First-principles data

Task: estimate the PET-OMAD-S (machine-learned potential) result for a neutral Ga-on-Hf antisite in Sc2HfGa5 (space group I4mm) (64-site supercell, all Δμ = 0 relative to the elemental phases).
Answer: E_f 0.88 eV

Task: estimate the rev-vdW-DF2 result for a neutral missing Ba atom in Ba2Pd4SnSb3 (space group P-4m2) (30-site supercell, all Δμ = 0 relative to the elemental phases) (remark: doubtful: it includes the strain energy of another functional's geometry).
Answer: E_f 3.68 eV

Task: estimate the MACE-MPA-0 (machine-learned potential) result for a neutral missing Mg atom in MgHf3N4 (space group Pm-3m) (32-site supercell, all Δμ = 0 relative to the elemental phases).
Answer: E_f 1.39 eV

Q: What does hybrid DFT (HSE06) give for a neutral In-on-Sc antisite (10-fold site) in Sc4In2O (space group I4/mmm) (35-site supercell, all Δμ = 0 relative to the elemental phases) (remark: doubtful: it includes the strain energy of another functional's geometry)?
A: The E_f is 1.18 eV.